Simulation summary

tantalum niobium nitride TaNb4N5 in Amm2, no. 38 by DFT-r2SCAN → formation energy -1.38 eV per atom
barium zirconium titanium oxide Ba2ZrTiO6 in Fm-3m, no. 225 by DFT-PBE → formation energy -3.19 eV per atom
lithium beryllium arsenide LiBeAs in P4/nmm, no. 129 by MACE-MPA-0 (machine-learned potential) → formation energy -0.49 eV per atom
C4AsP3Te2, two-dimensional (2D) nanosheet by DFT-PBEsol → formation energy 0.71 eV per atom
Nb3MoN4 in Pmm2 by DFT-PBE (remark: doubtful: it includes the strain energy of another functional's geometry) → formation energy -0.98 eV per atom
Si2SnGe in P31m, no. 157 by DFT-r2SCAN → formation energy 0.09 eV per atom
GeSnSiN4 in I2_12_12_1, no. 24 by DFT (LDA) → formation energy -0.60 eV per atom
NbWN2I2 in Cm, no. 8, two-dimensional (2D) nanosheet, 1-layer slab by PBE+D3(BJ) (remark: doubtful: the cells may differ in a second way, such as a distortion that only some of them made, so their differences needn't come from the stated change) → formation energy -0.10 eV per atom
Sn2NBr, sheet by SCAN (remark: doubtful: it includes the strain energy of another functional's geometry) → formation energy -0.14 eV per atom
indium gallium selenide InGaSe2 in P6_3mc, no. 186 by PET-OMAD-S (machine-learned potential) (remark: doubtful: it includes the strain energy of another functional's geometry) → formation energy -0.49 eV per atom
HfTh3Pd12 in P-3m1 by DFT-PBEsol → formation energy -0.92 eV per atom
SnSb2S2Te2 in R3m, no. 160, two-dimensional (2D) nanosheet, 1-layer slab by PET-OMAD-S (machine-learned potential) (remark: doubtful: it includes the strain energy of another functional's geometry) → formation energy -0.19 eV per atom